Calculated properties

formula & measured & theory & remark & result \\
\hline
P63/mmc Er(10-10) on Fd-3m Si(100) & Er on Si: Schottky barrier for electrons = 0.33 eV (lightly doped n-type, diode saturation current), Schottky barrier for holes = 0.68 eV (p-type Si, polycrystalline metal; C-V value slightly higher, I-V) & r2SCAN+rVV10 with HSE06 band edges & this method failed a lab check: a barrier's change between two metals on one substrate; 4f levels left out & Schottky barrier height for electrons 0.24 eV; Schottky barrier height for holes 0.88 eV \\
film of Os(0001) on sinoite-structured Si2N2O(010) & - & r2SCAN+rVV10 with HSE06 band edges & - & Schottky barrier height for electrons 4.21 eV \\
Ca on a GaAs(110) substrate & Ca on GaAs: Schottky barrier for electrons = 0.56 eV (300 K, n-type, highest reported value) & r2SCAN with HSE06 band edges & this method failed a lab check: a barrier's change between two contacts on one III–V crystal; this method failed a lab check: a barrier's change between two nitrides or other such compounds on Si or Ge & Schottky barrier height for electrons 0.55 eV; Schottky barrier height for holes 0.68 eV \\
Ir(100) on top of PrOCl(001) & - & r2SCAN+rVV10 with HSE06 band edges & this method failed a lab check: a barrier's change between two metals on one substrate; 4f levels left out & Schottky barrier height for electrons 2.65 eV; Schottky barrier height for holes 3.25 eV \\